Calculated properties

MgBeS2 (I-42d) (temperature: 300) was studied in r²SCAN+rVV10, where its r2SCAN Boltzmann-transport lattice thermal conductivity κ$_{l}$ along the best-conducting direction at room temperature equals 25.51 W m-1 K-1, its κ$_{L}$ (avg., isotopically pure, 300 K, r2SCAN-BTE) equals 25.00 W m-1 K-1, its Γ$_{4ph}$/Γ$_{total}$ of heat-carrying phonons at room temperature (r2SCAN, BTE) equals 5.7 %, its Λ$_{50}$ at room temperature (phonon BTE, r2SCAN) equals 94.7 nm, its lattice thermal conductivity along the a axis at room temperature from the Boltzmann transport equation with r2SCAN equals 25.51 W m-1 K-1 and its κ$_{L}$ along b at room temperature (r2SCAN, phonon BTE) equals 25.51 W m-1 K-1.

Ge$_{4}$MoO$_{11}$ (P-1) was studied in DFT-PBEsol, where its calculated E$_{gap}$ equals 1.78 eV.

Within DFT-r2SCAN, silver copper oxide (AgCuO$_{2}$) (C2/m) is found to have a density of 7.03 g/cm^3, an energy above the convex hull of competing phases of 28 meV per atom, a cohesive energy of 3.59 eV atom⁻¹ and a DOS(E$_{F}$) of 0.15 per eV per atom.

Within strained cells' stresses (r²SCAN), Mo₂O₄Rb (P1, #1) (temperature: 900, bands: hse06, carriers: electrons, doping: 19) is found to have an AMSET input longitudinal modulus of 161 GPa.

cobalt aluminum silicide (Co$_{2}$AlSi$_{2}$) (P-3m1) was studied in DFT-r2SCAN, where its formation energy equals -0.45 eV atom⁻¹.

Within DFT-HSE06, BaNd2MnO5 (I4/mcm) (temperature: 300) is found to have a fraction of the scattering of heat-carrying phonons arising from four-phonon (4ph) processes in an HSE06 Boltzmann transport calculation at room temperature of 16.2 % and a phonon mean free path at 50% cumulative lattice thermal conductivity at room temperature (BTE, HSE06) of 6.8 nm.

Within PBEsol, with the gap widened to HSE06's, BeSi$_{5}$C$_{4}$N$_{2}$ (P-4m2) (carriers: electrons) is found to have an electronic part of the relative permittivity after widening the bandgap to that of HSE06 of 5.6 and a static dielectric constant ε$_{0}$ with a scissor correction to the HSE06 gap of 9.5.

neodymium thorium arsenide (NdTh$_{4}$As$_{5}$) (I4/m) was studied in anisotropic Eliashberg theory in r²SCAN, where its superconducting transition temperature from anisotropic Eliashberg theory with the r2SCAN functional equals 0.0 K.